Relaxed structures from a DFT study of Mn on Si's site at the perfect screw dislocation in Si (Fd-3m)

They can include metastable forms and reference structures, such as a clean host or a free molecule. Learned potentials proposed many of the starting structures, and made any amorphous part.

The defect in the dipole's cell (MnSi575, net moment 3 μB), relaxed in r2SCAN:
576
Lattice="20.3435 -18.8596 1.9249 19.8426 18.8596 -1.9245 0 0 15.3992" pbc="T T T"
Si 28.889 9.814 -0.96
Si 13.286 8.965 -0.684
Si 26.655 9.075 -0.736
Si 13.279 6.609 -0.621
Si 24.411 13.011 -0.578
Si 17.762 5.876 -0.457
Si 24.436 5.928 -0.531
Si 19.972 9.04 -0.491
Si 15.505 9.772 -0.548
Si 22.194 9.846 -0.536
Si 15.505 12.13 -0.517
Si 22.188 12.205 -0.486
Si 19.98 6.684 -0.448
Si 17.723 12.935 -0.444
Si 17.791 3.522 -0.317
Si 17.702 15.29 -0.315
Si 19.912 16.108 -0.296
Si 19.85 18.462 -0.052
Si 13.571 -0.455 0.049
Si 15.736 0.361 -0.027
Si 39.063 0.394 0.002
Si 5.596 0.444 0.078
Si 28.789 0.54 0.287
Si 24.661 -3.48 0.406
Si 13.506 -2.814 0.358
Si 5.485 2.789 0.357
Si 34.523 3.47 0.382
Si 26.879 -2.679 0.546
Si 32.305 2.648 0.507
Si 11.32 -3.703 0.641
Si 7.717 3.511 0.609
Si 11.308 -6.023 0.715
Si 7.71 5.886 0.709
Si 29.146 -6.67 0.847
Si 30.013 6.67 0.841
Si 29.146 -9.034 0.926
Si 30.022 9.029 0.917
Si 9.055 -6.687 1.04
Si 9.928 9.017 0.98
Si 9.926 6.653 1.056
Si 31.362 -5.901 1.191
Si 27.75 3.688 1.245
Si 27.761 6.007 1.169
Si 12.164 9.76 1.197
Si 25.544 9.85 1.237
Si 31.353 -3.526 1.284
Si 25.544 12.215 1.297
Si 6.763 -2.663 1.375
Si 12.204 2.677 1.353
Si 14.409 5.844 1.351
Si 16.631 6.645 1.443
Si 23.322 6.709 1.405
Si 16.626 9.002 1.393
Si 23.316 9.066 1.372
Si 18.846 9.807 1.433
Si 14.381 12.913 1.396
Si 4.544 -3.484 1.495
Si 33.585 -2.802 1.531
Si 25.565 2.799 1.531
Si 14.425 3.485 1.495
Si 21.102 5.904 1.484
Si 18.838 12.163 1.475
Si 21.056 12.97 1.462
Si 10.286 -0.55 1.602
Si 18.915 2.735 1.642
Si 21.126 3.548 1.618
Si 21.028 15.325 1.6
Si 33.474 -0.457 1.807
Si 25.502 0.441 1.843
Si 23.338 -0.374 1.923
Si 2.193 0.43 1.892
Si 12.405 0.352 1.883
Si 18.989 0.384 1.908
Si 35.699 0.361 1.905
Si 16.783 -0.435 1.955
Si 6.676 -0.337 2.025
Si 19.156 -16.11 2.168
Si 21.361 -15.272 2.179
Si 21.286 -3.527 2.22
Si 16.835 -2.789 2.186
Si 21.33 -12.895 2.292
Si 19.106 -6.682 2.343
Si 14.622 -3.592 2.289
Si 23.497 -2.713 2.265
Si 35.656 2.705 2.257
Si 4.36 3.582 2.282
Si 16.883 -12.219 2.358
Si 23.565 -12.128 2.406
Si 16.911 -9.86 2.399
Si 19.135 -9.027 2.41
Si 14.635 -5.947 2.416
Si 21.323 -5.876 2.366
Si 14.658 -13.024 2.454
Si 23.636 -9.772 2.498
Si 25.806 -6.617 2.53
Si 10.155 -2.774 2.509
Si 12.414 -9.092 2.616
Si 25.84 -8.972 2.621
Si 12.419 -6.744 2.626
Si 28.048 -3.488 2.591
Si 31.152 3.481 2.552
Si 28.04 -5.855 2.714
Si 8.813 2.869 2.656
Si 31.151 5.847 2.689
Si 28.804 0.563 2.809
Si 8.711 0.562 2.93
Si 28.891 9.829 2.895
Si 7.935 -5.867 3.032
Si 11.059 5.849 3.049
Si 32.51 -6.748 3.114
Si 28.905 2.869 3.084
Si 26.66 9.075 3.142
Si 7.946 -3.497 3.151
Si 30.254 -2.768 3.232
Si 11.061 3.482 3.186
Si 13.283 6.634 3.235
Si 26.659 6.718 3.155
Si 13.278 8.997 3.173
Si 24.436 5.934 3.328
Si 15.504 9.78 3.302
Si 22.189 9.839 3.311
Si 15.497 12.137 3.333
Si 24.408 13.002 3.259
Si 34.713 -3.591 3.448
Si 17.755 5.869 3.39
Si 19.975 6.677 3.398
Si 19.968 9.034 3.356
Si 22.186 12.197 3.36
Si 17.716 12.941 3.408
Si 36.925 -2.784 3.55
Si 3.393 -2.711 3.474
Si 15.564 2.696 3.477
Si 17.78 3.512 3.528
Si 24.454 3.58 3.455
Si 17.693 15.297 3.539
Si 22.244 2.771 3.566
Si 19.904 16.109 3.559
Si 26.771 -0.337 3.715
Si 3.239 -0.368 3.809
Si 36.874 -0.431 3.778
Si 15.607 0.353 3.83
Si 22.292 0.422 3.836
Si 39.081 0.387 3.827
Si 19.831 18.459 3.822
Si 13.381 -0.461 3.931
Si 20.102 -0.397 3.865
Si 5.406 0.44 3.895
Si 32.5 0.357 3.855
Si 22.489 -16.073 4.082
Si 18.03 -15.34 4.129
Si 17.955 -3.563 4.129
Si 20.166 -2.747 4.114
Si 30.382 -0.546 4.138
Si 13.492 -2.806 4.207
Si 5.471 2.799 4.208
Si 34.519 3.488 4.243
Si 18.008 -12.983 4.264
Si 24.684 -12.924 4.334
Si 20.225 -12.166 4.25
Si 20.24 -9.81 4.323
Si 15.771 -9.087 4.345
Si 15.764 -6.73 4.325
Si 22.449 -6.651 4.315
Si 17.979 -5.917 4.264
Si 24.642 -3.481 4.252
Si 13.538 -12.243 4.425
Si 22.464 -9.009 4.379
Si 24.671 -5.843 4.409
Si 26.861 -2.662 4.368
Si 32.298 2.681 4.385
Si 26.911 -12.147 4.512
Si 13.547 -9.89 4.49
Si 11.259 -3.527 4.456
Si 7.658 3.686 4.497
Si 26.944 -9.792 4.552
Si 11.267 -5.902 4.551
Si 7.669 6.004 4.575
Si 29.155 -6.683 4.705
Si 30.017 6.651 4.681
Si 29.164 -9.042 4.788
Si 9.941 9.024 4.841
Si 30.019 9.014 4.757
Si 9.051 -6.668 4.898
Si 9.923 6.666 4.902
Si 31.405 -6.02 5.026
Si 27.801 5.886 5.031
Si 31.415 -3.701 5.098
Si 27.809 3.511 5.13
Si 12.166 9.776 5.08
Si 25.526 9.875 5.083
Si 6.772 -2.695 5.195
Si 12.214 2.648 5.23
Si 14.408 5.831 5.198
Si 16.625 8.999 5.242
Si 23.309 9.069 5.222
Si 25.53 12.229 5.15
Si 4.55 -3.5 5.33
Si 14.433 3.467 5.349
Si 21.094 5.909 5.333
Si 16.63 6.64 5.293
Si 23.311 6.712 5.256
Si 18.847 9.805 5.282
Si 18.842 12.163 5.321
Si 14.383 12.913 5.256
Si 21.062 12.972 5.31
Si 33.599 -2.811 5.379
Si 25.578 2.789 5.381
Si 21.039 15.329 5.445
Si 8.691 0.532 5.452
Si 18.905 2.738 5.488
Si 21.116 3.554 5.466
Si 33.664 -0.453 5.688
Si 6.571 -0.37 5.729
Si 18.968 0.386 5.736
Si 25.689 0.445 5.661
Si 16.779 -0.434 5.76
Si 23.464 -0.37 5.765
Si 2.195 0.416 5.796
Si 35.829 0.361 5.762
Si 12.302 0.322 5.877
Si 19.165 -16.122 6.014
Si 21.376 -15.309 6.035
Si 16.826 -2.785 6.03
Si 14.617 -3.598 6.133
Si 21.293 -3.527 6.072
Si 23.509 -2.712 6.123
Si 35.675 2.701 6.098
Si 4.356 3.576 6.14
Si 21.353 -12.953 6.163
Si 16.883 -12.211 6.213
Si 19.105 -9.046 6.24
Si 19.099 -6.691 6.197
Si 21.319 -5.882 6.214
Si 14.661 -13.014 6.314
Si 23.573 -12.15 6.26
Si 16.884 -9.854 6.263
Si 23.575 -9.794 6.316
Si 14.635 -5.953 6.256
Si 12.409 -9.091 6.434
Si 25.802 -9.013 6.44
Si 12.411 -6.734 6.427
Si 25.792 -6.651 6.371
Si 28.011 -3.5 6.413
Si 8.821 2.754 6.364
Si 31.121 3.48 6.43
Si 10.165 -2.883 6.502
Si 31.132 5.849 6.547
Si 28.016 -5.866 6.555
Si 30.359 -0.579 6.658
Si 28.884 9.814 6.735
Si 10.267 -0.578 6.78
Si 7.918 -5.862 6.89
Si 30.258 -2.885 6.937
Si 11.04 5.844 6.893
Si 32.505 -6.728 7.013
Si 7.916 -3.496 7.029
Si 11.029 3.476 7.008
Si 26.648 6.727 6.955
Si 13.286 8.963 7.021
Si 26.65 9.075 6.961
Si 28.913 2.756 7.076
Si 13.278 6.608 7.08
Si 24.411 13.011 7.123
Si 17.762 5.876 7.243
Si 24.434 5.928 7.168
Si 19.972 9.041 7.209
Si 15.504 9.771 7.154
Si 22.193 9.846 7.164
Si 15.504 12.129 7.183
Si 22.188 12.205 7.214
Si 34.709 -3.593 7.305
Si 3.415 -2.722 7.317
Si 15.581 2.704 7.337
Si 24.447 3.573 7.299
Si 19.98 6.684 7.253
Si 17.722 12.932 7.256
Si 36.918 -2.784 7.411
Si 22.236 2.768 7.405
Si 17.79 3.522 7.384
Si 17.701 15.287 7.384
Si 19.911 16.103 7.404
Si 32.393 0.321 7.559
Si 22.287 0.415 7.639
Si 19.85 18.454 7.647
Si 13.571 -0.455 7.749
Si 3.372 -0.38 7.668
Si 20.081 -0.403 7.69
Si 26.665 -0.371 7.709
Si 36.871 -0.435 7.677
Si 15.735 0.361 7.675
Si 39.06 0.384 7.701
Si 5.595 0.443 7.778
Si 22.489 -16.091 7.949
Si 18.041 -15.339 7.973
Si 17.944 -3.566 7.977
Si 20.156 -2.753 7.958
Si 28.784 0.532 7.986
Si 18.012 -12.986 8.111
Si 20.231 -12.18 8.097
Si 17.967 -5.922 8.111
Si 24.646 -3.504 8.105
Si 13.506 -2.815 8.058
Si 5.484 2.788 8.058
Si 34.522 3.467 8.08
Si 24.687 -12.928 8.198
Si 20.227 -9.826 8.154
Si 15.75 -9.085 8.202
Si 22.446 -9.019 8.221
Si 15.748 -6.728 8.18
Si 22.44 -6.663 8.162
Si 26.867 -2.695 8.245
Si 32.304 2.646 8.205
Si 13.522 -12.232 8.278
Si 13.521 -9.868 8.339
Si 24.663 -5.862 8.254
Si 11.319 -3.703 8.341
Si 7.716 3.51 8.31
Si 26.903 -12.129 8.411
Si 26.909 -9.778 8.416
Si 11.308 -6.022 8.414
Si 7.706 5.884 8.41
Si 29.145 -6.672 8.549
Si 30.008 6.668 8.538
Si 29.145 -9.036 8.631
Si 30.011 9.027 8.611
Si 9.055 -6.687 8.739
Si 9.92 9.015 8.684
Si 9.923 6.651 8.757
Si 31.36 -5.903 8.891
Si 27.747 3.684 8.943
Si 27.757 6.004 8.867
Si 12.158 9.759 8.901
Si 25.544 9.85 8.937
Si 31.351 -3.528 8.984
Si 25.544 12.215 8.997
Si 6.763 -2.663 9.075
Si 12.204 2.676 9.053
Si 14.409 5.843 9.051
Si 16.631 6.645 9.143
Si 23.321 6.709 9.105
Si 16.627 9.002 9.094
Si 23.317 9.066 9.072
Si 18.846 9.807 9.134
Si 14.38 12.91 9.096
Si 4.544 -3.485 9.195
Si 33.582 -2.805 9.231
Si 25.562 2.794 9.23
Si 14.425 3.485 9.196
Si 21.102 5.904 9.184
Si 18.838 12.163 9.176
Si 21.056 12.969 9.163
Si 10.285 -0.55 9.302
Si 18.915 2.734 9.342
Si 21.125 3.547 9.319
Si 21.028 15.323 9.301
Si 33.471 -0.461 9.506
Si 25.498 0.435 9.542
Si 23.334 -0.383 9.622
Si 2.199 0.407 9.594
Si 12.405 0.351 9.584
Si 18.989 0.383 9.61
Si 35.695 0.355 9.603
Si 16.783 -0.436 9.659
Si 6.675 -0.338 9.725
Si 19.156 -16.125 9.869
Si 21.368 -15.311 9.888
Si 21.279 -3.543 9.917
Si 16.835 -2.791 9.892
Si 21.346 -12.958 10.014
Si 19.089 -6.707 10.044
Si 14.621 -3.592 9.989
Si 23.489 -2.725 9.963
Si 35.65 2.698 9.956
Si 4.357 3.578 9.985
Si 16.876 -12.226 10.058
Si 23.561 -12.148 10.112
Si 16.869 -9.868 10.111
Si 19.091 -9.064 10.066
Si 14.635 -5.947 10.118
Si 21.307 -5.897 10.061
Si 14.653 -13.029 10.153
Si 23.558 -9.79 10.168
Si 25.789 -6.629 10.227
Si 10.155 -2.775 10.209
Si 31.147 3.476 10.25
Si 12.399 -9.093 10.307
Si 25.78 -8.985 10.296
Si 12.417 -6.744 10.326
Si 28.039 -3.498 10.29
Si 28.027 -5.866 10.412
Si 8.812 2.868 10.357
Si 31.142 5.842 10.387
Si 28.8 0.558 10.508
Si 8.71 0.562 10.63
Si 28.891 9.828 10.595
Si 7.935 -5.867 10.731
Si 11.058 5.848 10.749
Si 32.508 -6.75 10.814
Si 28.901 2.864 10.782
Si 26.66 9.074 10.842
Si 7.946 -3.498 10.851
Si 30.246 -2.775 10.93
Si 11.061 3.482 10.886
Si 13.283 6.634 10.935
Si 26.659 6.716 10.854
Si 13.278 8.996 10.873
Si 24.436 5.932 11.027
Si 15.504 9.78 11.003
Si 22.191 9.839 11.012
Si 15.498 12.137 11.033
Si 24.409 13 10.961
Si 34.711 -3.594 11.148
Si 17.756 5.868 11.091
Si 19.975 6.677 11.098
Si 19.97 9.034 11.056
Si 22.187 12.197 11.061
Si 17.716 12.942 11.108
Si 36.923 -2.789 11.249
Si 3.394 -2.716 11.178
Si 15.564 2.696 11.177
Si 17.78 3.512 11.229
Si 24.453 3.578 11.154
Si 17.693 15.298 11.239
Si 22.243 2.767 11.265
Si 19.904 16.11 11.26
Si 26.766 -0.342 11.414
Si 3.241 -0.375 11.515
Si 36.871 -0.436 11.477
Si 15.607 0.353 11.532
Si 22.29 0.416 11.535
Si 39.078 0.379 11.525
Si 19.83 18.461 11.523
Si 13.381 -0.462 11.631
Si 20.101 -0.407 11.564
Si 32.493 0.35 11.554
Si 5.406 0.438 11.596
Si 22.497 -16.106 11.782
Si 18.025 -15.353 11.825
Si 17.955 -3.583 11.833
Si 20.164 -2.76 11.814
Si 30.375 -0.552 11.837
Si 20.221 -12.193 11.942
Si 13.492 -2.807 11.908
Si 5.471 2.797 11.909
Si 34.508 3.476 11.941
Si 17.999 -12.998 11.961
Si 24.678 -12.926 12.045
Si 20.206 -9.837 11.99
Si 15.725 -9.091 12.038
Si 15.757 -6.735 12.031
Si 22.435 -6.663 12.013
Si 17.982 -5.943 11.972
Si 24.635 -3.489 11.951
Si 13.527 -12.248 12.121
Si 22.425 -9.021 12.08
Si 24.658 -5.852 12.107
Si 26.855 -2.667 12.067
Si 32.289 2.673 12.084
Si 26.904 -12.149 12.214
Si 13.515 -9.896 12.184
Si 26.898 -9.795 12.24
Si 11.259 -3.528 12.156
Si 7.657 3.686 12.196
Si 11.267 -5.903 12.251
Si 7.668 6.006 12.275
Si 29.146 -6.687 12.402
Si 30.016 6.65 12.382
Si 29.132 -9.045 12.481
Si 9.931 9.025 12.532
Si 30.018 9.014 12.46
Si 9.05 -6.669 12.598
Si 9.921 6.667 12.601
Si 31.399 -6.025 12.725
Si 27.801 5.884 12.731
Si 31.41 -3.707 12.797
Si 27.809 3.509 12.83
Si 12.161 9.776 12.775
Si 25.53 9.873 12.785
Si 6.773 -2.696 12.896
Si 12.214 2.647 12.93
Si 14.409 5.831 12.898
Si 16.627 9 12.941
Si 23.312 9.068 12.923
Si 25.531 12.227 12.851
Si 4.551 -3.502 13.033
Si 14.434 3.468 13.049
Si 21.095 5.907 13.033
Si 16.631 6.64 12.993
Si 23.313 6.71 12.956
Si 18.849 9.806 12.981
Si 18.843 12.164 13.021
Si 14.383 12.914 12.955
Si 21.063 12.973 13.01
Si 33.594 -2.818 13.078
Si 25.577 2.787 13.081
Si 21.039 15.331 13.146
Si 8.691 0.532 13.152
Si 18.907 2.735 13.187
Si 21.117 3.552 13.165
Si 33.657 -0.462 13.387
Si 6.571 -0.371 13.429
Si 18.969 0.383 13.434
Si 25.688 0.443 13.36
Si 16.78 -0.439 13.459
Si 23.462 -0.375 13.463
Si 35.821 0.349 13.461
Si 2.193 0.42 13.499
Si 12.302 0.322 13.577
Si 19.159 -16.133 13.712
Si 21.376 -15.337 13.722
Si 16.828 -2.79 13.728
Si 21.349 -12.985 13.847
Si 14.617 -3.598 13.834
Si 21.289 -3.543 13.773
Si 23.505 -2.718 13.822
Si 35.658 2.685 13.797
Si 4.356 3.579 13.839
Si 16.858 -12.23 13.902
Si 16.828 -9.876 13.943
Si 19.037 -9.119 13.893
Si 19.102 -6.746 13.91
Si 21.314 -5.904 13.921
Si 14.643 -13.028 14.01
Si 23.556 -12.149 13.969
Si 23.522 -9.792 14.04
Si 14.633 -5.953 13.959
Si 12.405 -9.092 14.139
Si 25.769 -9.016 14.145
Si 12.409 -6.735 14.128
Si 25.783 -6.652 14.071
Si 28.008 -3.501 14.112
Si 8.821 2.754 14.063
Si 31.122 3.482 14.13
Si 10.165 -2.884 14.202
Si 31.133 5.851 14.248
Si 28.011 -5.869 14.254
Si 30.358 -0.58 14.358
Si 10.267 -0.578 14.48
Si 7.918 -5.862 14.59
Si 30.256 -2.886 14.636
Si 11.042 5.845 14.591
Si 32.504 -6.728 14.711
Si 7.917 -3.497 14.73
Si 11.03 3.477 14.707
Si 26.651 6.726 14.656
Si 28.916 2.761 14.776
Si 34.71 -3.592 15.004
Si 3.414 -2.717 15.019
Si 15.581 2.704 15.035
Si 24.449 3.573 14.999
Si 36.92 -2.781 15.111
Si 22.237 2.767 15.105
Si 32.393 0.321 15.259
Si 22.288 0.414 15.338
Si 3.37 -0.372 15.371
Si 20.082 -0.405 15.388
Si 26.671 -0.36 15.408
Si 36.873 -0.43 15.377
Si 22.485 -16.083 15.651
Si 18.02 -15.364 15.668
Si 20.173 -12.224 15.731
Si 17.947 -3.574 15.672
Si 20.157 -2.756 15.657
Si 17.976 -13.016 15.8
Mn 20.289 -9.817 15.83
Si 17.973 -5.933 15.806
Si 24.686 -12.925 15.898
Si 15.755 -9.087 15.905
Si 15.75 -6.73 15.881
Si 22.475 -6.624 15.873
Si 13.522 -12.232 15.979
Si 13.526 -9.868 16.044
Si 22.519 -8.955 16.02
Si 24.688 -5.829 15.958
Si 26.903 -12.126 16.111
Si 26.908 -9.775 16.111
